First-principles data

[PBEsol] tetragonal BaO2 (space group I4/mmm), -1.5% uniaxial strain along [110]: strain energy = 1.796 meV per atom, uniaxial stress (+ tensile, − compressive) = -2.240 GPa
[M11] BiK2S3SeY (space group Pm, monoclinic), constrained to the YTl2BiSeS3 lattice: theoretical band gap Eg = 7.15 eV
[r²SCAN+SOC] BaCuGaPd (space group R3m, rhombohedral), +1.5% biaxial strain parallel to (0001): volume = 23.9 A^3/atom
[rev-vdW-DF2] AgAl3Y4 (space group Pmmm, orthorhombic): theoretical band gap Eg = 0.00 eV
[r²SCAN] K2MnCl4Br2 (space group I4/mmm), +2.4% biaxial strain in the (001) plane, other dimensions held (remark: without LO-TO splitting): top zone-centre optical mode = 344 1/cm
[PBEsol] ordered Cd0.8Hg0.2Te (space group I-4m2, tetragonal): volume = 34.2 A^3/atom
[AM05] Au2Pt (space group C2/m, monoclinic), uniaxial strain ∥ [100]: -1.2%: D(E) averaged from about 0.2 eV below to about 0.2 eV above EF = 0.558 states/eV per atom
[HSE06] ordered Ba0.5Ca0.5N6 (space group Pm, monoclinic): largest normal-mode wavenumber at the simulation cell's Brillouin-zone center = 2284 1/cm